Computed values

Crystal	Symmetry	Functional	Average volume per atom [Å^3/atom]
orthorhombic SrMoFe	Cmcm	r²SCAN	28.4
trigonal Li2TcI6	P-31m	r²SCAN	32.3
tetragonal CoCrF7	I-4	r²SCAN+U+rVV10	11.8
trigonal Li7O2	P-3m1	r²SCAN	12.5
ZrSn2O4	C2/m	r²SCAN+rVV10	16.1
tetragonal Li5BiO	P4/mmm	r²SCAN	17.3
Zn2Au2O3	P-1	r²SCAN	13.8
orthorhombic TaMnSi2	Immm	r²SCAN	13.3
cubic PtGeF6	Fm-3m	r²SCAN	16.0
trigonal Ni2MoO6	P-3	r²SCAN+U	13.0
tetragonal Mg2Cr5C3	I4/mmm	r²SCAN	11.6
YPdAs	Pnma	r²SCAN	19.2